Relaxed structures from a DFT study of the aqueous cleavage of the Ti-N bond of Ti(OH)3-NHTi(OH)3 (a cluster model of the oxidised surface of a nitride of Ti) by HCl; 3 further explicit waters, its parts already together

They can include metastable forms and fragments. Learned potentials proposed many of the starting structures.

An intermediate (1 Cl, 14 H, 1 N, 9 O and 2 Ti atoms, singlet), relaxed in B3LYP-D4 in a continuum of water:
27
pbc="F F F"
O -1.145 -3.482 -0.438
Ti -0.277 -1.891 -0.246
O 0.372 -1.582 -1.897
O 1.383 -1.921 0.637
N -1.424 -0.182 -0.303
Ti -0.95 1.718 0.67
O -2.444 2.406 0.645
O 1.525 0.812 0.623
O -0.925 0.791 2.35
Cl 0.388 3.64 1.307
O -0.422 2.2 -1.403
O -1.017 -1.743 1.793
O 1.741 0.772 -2.051
H -0.961 -4.094 -1.169
H 0.928 -0.796 -2.129
H 1.616 -0.144 0.846
H -1.624 0.038 -1.282
H 2.019 1.312 1.289
H 1.955 0.823 -1.087
H -1.654 0.994 2.956
H -2.331 -0.411 0.116
H 0.382 1.751 -1.779
H -0.305 3.148 -1.571
H -0.969 -0.788 2.129
H -0.533 -2.289 2.432
H 2.151 -2.164 0.095
H 2.521 1.08 -2.537

An intermediate (1 Cl, 14 H, 1 N, 9 O and 2 Ti atoms, singlet), relaxed in B3LYP-D4 in a continuum of water:
27
pbc="F F F"
O 0.24 -2.755 0.033
Ti -0.525 1.024 0.342
O -1.518 2.392 -0.408
O -1.961 0.115 1.09
N -0.283 -0.258 -1.275
Ti 1.53 -1.415 -1.089
O 2.559 0.16 -1.422
O 1.589 -2.234 -2.516
O -0.289 2.454 2.021
Cl 3.196 -2.452 0.332
O 0.877 0.14 1.214
O 1.156 2.136 -0.538
O -2.352 -2.457 0.357
H 0.602 -3.047 0.884
H -1.251 3.299 -0.618
H -2.84 0.524 1.031
H -0.223 0.273 -2.149
H 1.81 1.471 -0.924
H 2.972 0.268 -2.292
H -1.034 3.055 2.188
H -1.102 -0.865 -1.379
H -0.043 2.077 2.881
H 1.698 0.53 1.546
H -0.754 -2.676 0.15
H 0.935 2.754 -1.251
H -2.293 -1.528 0.699
H -2.695 -2.985 1.095

The products' complex (1 Cl, 14 H, 1 N, 9 O and 2 Ti atoms, singlet), relaxed in B3LYP-D4 in a continuum of water:
27
pbc="F F F"
O -1.443 -0.98 0.797
Ti -1.772 -0.565 -1.226
O -2.374 -2.037 -1.663
O 0.361 -1 -1.505
N -1.468 0.211 -3.262
Ti 2.079 0.162 1.57
O 0.304 0.133 2.29
O 2.575 -0.684 3.511
O 2.042 -1.13 0.515
Cl 4.415 0.765 1.712
O 1.705 1.725 0.535
O -0.685 1.552 -0.635
O -3.28 0.524 -0.991
H -1.429 -1.915 1.054
H -1.272 2.099 -0.094
H 0.986 -1.063 -0.72
H -1.063 1.15 -3.231
H 0.537 -1.781 -2.051
H 3.409 -0.465 3.957
H -0.837 -0.369 -3.821
H -2.348 0.28 -3.779
H -0.766 -0.496 1.394
H 2.374 2.027 -0.098
H 1.883 -0.731 4.191
H 0.212 1.611 -0.201
H -4.162 0.157 -1.158
H 0.015 0.821 2.909

The products' complex (1 Cl, 14 H, 1 N, 9 O and 2 Ti atoms, singlet), relaxed in B3LYP-D4 in a continuum of water:
27
pbc="F F F"
O 1.215 -3.446 1.094
Ti -1.101 2.173 0.29
O -1.695 3.596 0.888
O -1.873 0.586 0.998
N -2.506 2.009 -1.387
Ti 1.411 -1.4 -0.344
O 1.393 -0.603 1.384
O 1.434 0.079 -1.287
O -0.729 -1.532 0.008
Cl 0.745 -3.025 -2.045
O 0.509 1.819 1.642
O 0.275 2.338 -1.062
O 3.188 -1.889 -0.471
H 1.02 -4.202 0.518
H 0.98 1.001 -1.256
H -2.58 0.549 1.657
H -2.435 2.791 -2.043
H -2.339 1.154 -1.926
H 0.885 0.878 1.571
H -1.265 -1.847 -0.736
H -3.479 1.973 -1.07
H -1.208 -0.746 0.422
H 1.264 2.424 1.562
H 2.068 -3.662 1.503
H 0.19 2.901 -1.845
H 3.504 -2.766 -0.202
H 1.128 -1.153 2.138

The reactants' complex (1 Cl, 14 H, 1 N, 9 O and 2 Ti atoms, singlet), relaxed in B3LYP-D4 in a continuum of water:
27
pbc="F F F"
O -2.426 1.115 -0.637
Ti -0.868 1.9 -0.203
O -0.044 1.797 -1.878
O -1.421 3.542 0.352
N -0.494 0.5 1.28
Ti 0.826 -1.177 0.995
O -0.975 -2.32 0.651
O 1.181 2.376 0.413
O 1.054 -1.7 2.534
Cl -2.569 -1.726 -1.871
O 0.51 -0.945 -1.522
O 1.814 -2.843 0.021
O 2.275 0.011 0.652
H -2.56 0.217 -1.036
H -0.634 1.698 -2.643
H -0.82 4.294 0.485
H -1.392 0.126 1.6
H -1.563 -2.444 1.413
H 1.648 2.955 -0.211
H -0.1 0.998 2.086
H 1.724 1.53 0.478
H 1.66 -2.849 -0.94
H -0.394 -1.229 -1.778
H 0.524 0.009 -1.75
H 1.614 -3.739 0.34
H 2.988 0.052 1.308
H -1.56 -2.149 -0.138
